bond scission of adsorbed RuO(OH) that gives RuO2* and H* on ruthenium (10-15) by optB88-vdW//rev-vdW-DF2 (remark: the same calculation in rev-vdW-DF2 missed its lab check) => activation barrier from the adsorbed reactant 0.83 eV
dissociation of adsorbed BN into adsorbed B and N on Al/Co-terminated CoAl(110) by optB88-vdW//rev-vdW-DF2 (remark: the same calculation in rev-vdW-DF2 missed its lab check) => activation barrier from the adsorbed reactant 1.50 eV
the reaction Ir(acac)(CO)2* → Ir(acac)(CO)* + CO* on Ir(111) precovered with 6.2 CH3 per nm², 1.61 nm² cell, acac: acetylacetonate by RPBE//rev-vdW-DF2 (remark: the reactant is unbound in this method, so this means little) => activation barrier from the adsorbed reactant 0.37 eV
loss of one F atom from adsorbed SiF2CH3 to the surface, forming SiFCH3* and F*, on Si-terminated TiSi2 (C54) (111) by r2SCAN+rVV10//rev-vdW-DF2 (remark: the same calculation in rev-vdW-DF2 missed its lab check) => activation barrier from the adsorbed reactant 0.38 eV